First-principles data

formula	symmetry	method	energy separation between the two highest valence bands [eV]
tetragonal Sc2TeO6	P42/mnm	r2SCAN	0.25
C32H24N2O8Rh2	C2/m	r²SCAN+rVV10	0.00
Tl2TeI6	P21/c	r²SCAN+rVV10	0.02
orthorhombic C14H8N6O4Pb	P21212	r²SCAN+rVV10	0.00
hexagonal LiSr2CuAs2	P-6m2	r2SCAN	0.00
C13H11N3O2S	P-1	r²SCAN+rVV10	0.13
rhombohedral Li3PtSc3O8	R-3m	r2SCAN	0.01
orthorhombic RbMg(NH)(NH2)	Pnma	r²SCAN+rVV10	0.00
rhombohedral Na2TeI6	R-3	r²SCAN+rVV10	0.07
PbAu2S4	I41/a	r2SCAN	0.23
tetragonal Pb2InI5	I4/mcm	r²SCAN+rVV10	0.15
monoclinic Rb2SmHoSe4	P2/m	r²SCAN+rVV10	0.00
monoclinic TeO2	C2/c	r²SCAN+rVV10	1.23
triclinic C7H14O2Cl2	P1	r²SCAN+rVV10	0.09
Na2PrDyO4	I-4m2	r2SCAN	0.00
Li4PoO5	P-1	r2SCAN	0.00
triclinic C18H46Cl2N2O2Si2	P-1	r²SCAN+rVV10	0.00
tetragonal ZnO	I4/m	r2SCAN	0.16
triclinic NaBrO2·3H2O	P-1	r²SCAN+rVV10	0.19
orthorhombic Sr2CaP2	Cmc21	r²SCAN+rVV10	0.03
monoclinic CsK4ReO6	C2/m	r2SCAN	0.04
trigonal CsNaPtH6	P312	r2SCAN	0.00
monoclinic Li3Ge3P7	P21/m	r2SCAN	0.10
trigonal K4Zr5O12	P-3m1	r2SCAN	0.12
Bi2InNbO7	Imma	r2SCAN	0.03
cubic LiHfIrSi	F-43m	r2SCAN	0.00
orthorhombic RbLiThS3	Cmcm	r²SCAN+rVV10	0.00
tetragonal Ti2NiOsSb2	I-42d	r2SCAN	0.08
Li2TaNbRu2Ge2	P-4m2	r2SCAN	0.01
AgInGa2Cl8	P-3	r²SCAN+rVV10	0.00
orthorhombic ordered Ba0.5Ca0.5SnO3	Pmc21	r2SCAN	0.00
triclinic C8H8OS2	P-1	r²SCAN+rVV10	0.11